DFT (PBEsol) run on Cs₂Mg₂CuAgSe₄ (C2/m) finished: Θ_D (elastic) = 162.8 K
MACE-MPA-0 (machine-learned potential) run on CsRbNa2Ti2O6 (Amm2) finished: Θ_D (elastic) = 266.9 K
DFT (PBEsol) run on indium aluminum arsenide (InAl₅As₆) (R3) finished: Θ_D (elastic) = 341.7 K
WC run on Cs₂TeCl₄Br₂ (I4/mmm) finished: Θ_D (elastic) = 141.2 K
DFT (PBEsol) run on KLi₂BN₂ (I4/mmm) finished: Θ_D (elastic) = 533.4 K
hybrid DFT (HSE06) run on Hf₂Nb₂CN₂ (Imm2) finished: Θ_D (elastic) = 525.3 K
DFT (PBEsol) run on Ba₂Sr₂P₂O (I4/mmm) finished: Θ_D (elastic) = 284.2 K
MACE-MPA-0 (machine-learned potential) run on ordered In₀.₄Ga₀.₆Sb₀.₄As₀.₆ (Imm2) finished: Θ_D (elastic) = 228.2 K
DFT (PBEsol) run on Y2GeO5 (Cmc21) finished: Θ_D (elastic) = 450.6 K
GAM run on Ca₂BiIO₆ (R3) finished: Θ_D (elastic) = 301.9 K
DFT (r2SCAN) run on Ir2NiGa (P4/mmm) finished: Θ_D (elastic) = 348.2 K
DFT (r2SCAN) run on Ir3Au (R-3m) finished: Θ_D (elastic) = 323.4 K
HSEsol run on K₃MgCdBiO₆ (C2) finished: Θ_D (elastic) = 413.7 K
hybrid DFT (HSE06) run on titanium tantalum carbide (TiTa₂C₂) (Immm) finished: Θ_D (elastic) = 476.1 K
DFT (PBEsol) run on ordered Ba₀.₅Sr₀.₅Au₂ (Immm) finished: Θ_D (elastic) = 151.3 K
DFT (PBEsol) run on AgCuZn₂ intermetallic (I4/mmm) finished: Θ_D (elastic) = 257.9 K
DFT (PBEsol) run on ordered Ga₀.₅Al₀.₅Sb (C2/m) finished: Θ_D (elastic) = 258.1 K
DFT (PBEsol) run on B4P2AsSb (P3m1) finished: Θ_D (elastic) = 716.3 K
hybrid DFT (HSE06) run on HfCuGa₂ intermetallic (P4/mmm) finished: Θ_D (elastic) = 356.6 K
PET-OMAD-S (machine-learned potential) run on MgCu2SiS2Te2 (C2) finished: Θ_D (elastic) = 270.2 K
DFT (PBEsol) run on sodium lithium zirconium oxide (Na₂Li₂ZrO₄) (C2/m) finished: Θ_D (elastic) = 526.8 K
PET-OMAD-S (machine-learned potential) run on CaMg intermetallic (Cmmm) finished: Θ_D (elastic) = 297.1 K
DFT (PBEsol) run on ordered In₀.₇₅Al₀.₂₅Sb₀.₂₅P₀.₂₅As₀.₅ (Cm) finished: Θ_D (elastic) = 256.5 K
hybrid DFT (HSE06) run on Mg₂PtPd intermetallic (P4/mmm) finished: Θ_D (elastic) = 329.6 K